{"formula": "monoclinic SrCu(SeO3)2", "sg": "C2/c, No. 15", "xc": "r2SCAN", "mass density [g/cm^3]": 4.39, "ΔE vs. competing phases [meV atom⁻¹]": -11, "cohesive energy [eV per atom]": 4.22}
{"formula": "tetragonal K3Nb(O2)4", "sg": "I-42m, No. 121", "xc": "r2SCAN", "mass density [g/cm^3]": 3.12, "ΔE vs. competing phases [meV atom⁻¹]": 95, "cohesive energy [eV per atom]": 4.18}
{"formula": "orthorhombic Na2NiTe", "sg": "Cmcm, No. 63", "xc": "PBE", "mass density [g/cm^3]": 4.06, "ΔE vs. competing phases [meV atom⁻¹]": 321, "cohesive energy [eV per atom]": 2.72, "electronic density of states at the Fermi level N(EF) [per eV per atom]": 0.15}
{"formula": "triclinic ordered CoSb0.5As1.5", "sg": "P-1, No. 2", "xc": "PBE", "mass density [g/cm^3]": 7.63, "ΔE vs. competing phases [meV atom⁻¹]": 22, "cohesive energy [eV per atom]": 3.88, "electronic density of states at the Fermi level N(EF) [per eV per atom]": 0.04}
{"formula": "tetragonal Sc2Rh2Ge", "sg": "I4/mmm, No. 139", "xc": "r2SCAN", "mass density [g/cm^3]": 6.42, "ΔE vs. competing phases [meV atom⁻¹]": 648, "cohesive energy [eV per atom]": 4.98, "electronic density of states at the Fermi level N(EF) [per eV per atom]": 0.63}
{"formula": "trigonal In3SbSeS2", "sg": "P3m1, No. 156", "xc": "r2SCAN+rVV10", "mass density [g/cm^3]": 5.06}
{"formula": "orthorhombic Pr4Al3Si5", "sg": "Pmm2, No. 25", "xc": "r2SCAN", "mass density [g/cm^3]": 4.97, "ΔE vs. competing phases [meV atom⁻¹]": 4, "electronic density of states at the Fermi level N(EF) [per eV per atom]": 0.27}
{"formula": "hexagonal NaLaSb2", "sg": "P-62m, No. 189", "xc": "r2SCAN+rVV10", "mass density [g/cm^3]": 4.96, "ΔE vs. competing phases [meV atom⁻¹]": 113, "cohesive energy [eV per atom]": 3.60}
{"formula": "Sr2CaSnSe4", "sg": "Cm", "xc": "r2SCAN", "mass density [g/cm^3]": 4.61, "cohesive energy [eV per atom]": 4.25}
{"formula": "monoclinic Mn5O8(OH)2", "sg": "Cm, No. 8", "xc": "PBE+U", "mass density [g/cm^3]": 4.54}
{"formula": "Mg3BeSe4", "sg": "P-43m", "xc": "r2SCAN+rVV10", "mass density [g/cm^3]": 3.50, "ΔE vs. competing phases [meV atom⁻¹]": 65, "cohesive energy [eV per atom]": 3.79}
{"formula": "hexagonal BeVN2", "sg": "P63mc, No. 186", "xc": "r2SCAN", "mass density [g/cm^3]": 4.49, "ΔE vs. competing phases [meV atom⁻¹]": 114, "cohesive energy [eV per atom]": 5.58, "electronic density of states at the Fermi level N(EF) [per eV per atom]": 0.24}
{"formula": "trigonal ordered Cs0.8K0.2Au", "sg": "P3m1, No. 156", "xc": "PBE", "mass density [g/cm^3]": 4.93, "ΔE vs. competing phases [meV atom⁻¹]": 53, "cohesive energy [eV per atom]": 2.16}
{"formula": "PdCr2O4", "sg": "P-1", "xc": "r2SCAN", "mass density [g/cm^3]": 5.86, "cohesive energy [eV per atom]": 5.02}
{"formula": "hexagonal YHf9Re3Os", "sg": "P63/mmc, No. 194", "xc": "r2SCAN", "mass density [g/cm^3]": 14.19, "cohesive energy [eV per atom]": 6.71, "electronic density of states at the Fermi level N(EF) [per eV per atom]": 0.985}
{"formula": "ilmenite-type MnSnO3", "sg": "R-3", "xc": "r2SCAN+U", "mass density [g/cm^3]": 6.08, "ΔE vs. competing phases [meV atom⁻¹]": 1}
{"formula": "tetragonal Ac3CmSb4", "sg": "I4/mmm, No. 139", "xc": "r2SCAN", "mass density [g/cm^3]": 7.81, "ΔE vs. competing phases [meV atom⁻¹]": 36, "cohesive energy [eV per atom]": 4.47, "electronic density of states at the Fermi level N(EF) [per eV per atom]": 0.02}
{"formula": "orthorhombic Ca3AsN", "sg": "Pnma, No. 62", "xc": "r2SCAN+rVV10", "mass density [g/cm^3]": 3.29, "ΔE vs. competing phases [meV atom⁻¹]": -139, "cohesive energy [eV per atom]": 4.23}
{"formula": "tetragonal Pt3Sb", "sg": "I4/mmm, No. 139", "xc": "PBE", "mass density [g/cm^3]": 17.03, "ΔE vs. competing phases [meV atom⁻¹]": 36, "cohesive energy [eV per atom]": 5.01, "electronic density of states at the Fermi level N(EF) [per eV per atom]": 0.16}
{"formula": "monoclinic Mg4Mn5(AsO4)6", "sg": "C2, No. 5", "xc": "r2SCAN+U", "mass density [g/cm^3]": 4.33, "ΔE vs. competing phases [meV atom⁻¹]": 28}
{"formula": "monoclinic Cs3ScF6", "sg": "P21/c, No. 14", "xc": "r2SCAN", "mass density [g/cm^3]": 4.19, "ΔE vs. competing phases [meV atom⁻¹]": -15, "cohesive energy [eV per atom]": 4.68}
{"formula": "tetragonal ordered YOBr0.25Cl0.75", "sg": "P4mm, No. 99", "xc": "PBE", "mass density [g/cm^3]": 3.98, "ΔE vs. competing phases [meV atom⁻¹]": 39, "cohesive energy [eV per atom]": 5.95}
{"formula": "tetragonal LaLuOs4P4", "sg": "P4/mmm, No. 123", "xc": "r2SCAN", "mass density [g/cm^3]": 11.90, "cohesive energy [eV per atom]": 6.28, "electronic density of states at the Fermi level N(EF) [per eV per atom]": 0.343}
{"formula": "MgBe3V8O24", "sg": "P1", "xc": "r2SCAN", "mass density [g/cm^3]": 1.73, "ΔE vs. competing phases [meV atom⁻¹]": 20, "cohesive energy [eV per atom]": 5.86}